{"compound": "AlAs", "space_group": "F-43m", "system": "stretched along [100] with all other stress components relaxed to a constant 4 GPa hydrostatic pressure, stress and strain in excess of their hydrostatic values", "method": "DFT-r2SCAN", "effective elastic modulus of the slowest sound wave at tensile strain ε = 20% [GPa]": 4.3, "effective elastic modulus of the slowest sound wave at tensile strain ε = 25% [GPa]": 0.4}
{"compound": "hydrogenated amorphous silicon carbonitride (a-SiCN:H, 21 at.% H, Si₄₆N₃₂C₂₆H₂₈ cell)", "system": "reaction Si-H + HBr → Si-Br + H2 of one molecule with one Si-H bond, at one 1.49 Å bond picked for a low transition state, with the attacked Si bonded to H at 1.49, N at 1.77, C at 2.01 and C at 2.08 Å, and the leaving H to 1 Si", "method": "r2SCAN+rVV10", "remark": "this method missed its lab check on reaction energies; the glass is a bond-switching model; this glass's gap and easiest reactions may be those of defects; the molecule splits at another bond first", "net reaction energy (zero at infinitely separated molecule and glass, byproduct evolved as free gas, exothermic negative) [eV]": -0.77}
{"compound": "wurtzite GaN", "space_group": "P63mc", "system": "Mn on Ga's site next to a vacancy of N, in its lowest form at each charge", "method": "DD-r2SCAN", "remark": "not checked against measurements", "lowest principal value of the defect elastic dipole, q = +1, Fermi energy at the valence-band maximum (expansion positive) [eV]": -8.6, "median eigenvalue of Pij for q = +1 and EF = Ev (positive = lattice expansion) [eV]": 2.7, "largest principal value of the elastic dipole tensor in charge state +1 with the Fermi level at the VBM (positive for lattice expansion) [eV]": 3.1}
{"compound": "amorphous InZnO_x (In/Zn = 1/5)", "system": "11 O atoms (those within 4 Å of the defect) at interstitial H (charge -1; as H on metal; nearest metals Zn at 1.7 Å, Zn at 1.7 Å, Zn at 2.1 Å, Zn at 2.6 Å and In at 3.1 Å)", "method": "DFT-r2SCAN", "remark": "not checked against measurements; a learned potential made the glass; usually not the lowest form at this charge; without the cell's charged background, about 0.2 eV higher per unit of positive charge", "average initial-state O 1s core-level binding energy shift relative to the same atoms in the defect-free structure [eV]": -0.11}
{"compound": "amorphous InGaZnO4 of low density (4.75 g/cm³)", "system": "O atom (neighbours Ga at 1.90 Å (which has 4 O), Zn at 1.97 Å (4 O), In at 2.16 Å (5 O), In at 2.42 Å (5 O)), defect-free, quenched sample 5, 1 eV broadening, energy scale calibrated to ZnO's measured peak", "method": "r2SCAN with a full core hole", "remark": "not checked against measurements; a learned potential made the glass", "O K-edge absorption intensity at the top of peak 1 of 4 (as a cross section) [Mb]": 0.93, "oxygen K-edge photoabsorption cross section at peak 2 of 4 [Mb]": 0.88, "σ_peak (O K-edge XAS, peak 3 of 4) [Mb]": 0.69, "O K-edge absorption cross section at the 4th of 4 peaks [Mb]": 0.40}
{"compound": "monoclinic HfO2", "space_group": "P21/c", "system": "Ba on Hf's site next to Ta on Hf's site, net spin 1 μB at charge -2 and 2 μB at charge -3", "method": "DFT-HSE06", "remark": "the spin is unsure; the pair isn't bound at some charges", "mass-weighted atomic displacement between the relaxed -2 and -3 charge states [amu^½ Å]": 1.82, "largest atom displacement on changing charge state, -2/-3 [Å]": 0.09}
{"compound": "RuHCl(CO)₃ + H → RuCl(CO)₃ + H₂ reaction with all species adsorbed on Al/Ru-terminated RuAl(110)", "method": "harmonic transition-state theory on RPBE//rev-vdW-DF2", "remark": "only an estimate, as no saddle converged", "common logarithm of the rate constant of the forward reaction in s⁻¹ per site, at 200 °C and unit coverages": 4.0, "common logarithm of the rate constant of the forward reaction in s⁻¹ per site, at 300 °C and unit coverages": 5.9, "common logarithm of the rate constant of the forward reaction in s⁻¹ per site, at 400 °C and unit coverages": 7.2, "log10 of the reverse rate coefficient in s⁻¹ per surface site at 300 °C, for unit coverages of the reacting species": 4.4}
{"compound": "reaction ScCp2* + AlH(CH3)2Cl* → ScHCp2* + Al(CH3)2Cl* on Al/Sc-terminated Al3Sc(111)", "method": "harmonic transition-state theory on rev-vdW-DF2", "remark": "this method missed its lab check on barriers; an adsorbate's ring lies on the surface, and has nearly left its metal; the saddle is only one stage's, and another may be higher; DFT didn't follow the whole path", "log10 of the reverse rate coefficient in s⁻¹ per surface site at 300 °C, for unit coverages of the reacting species": 2.6}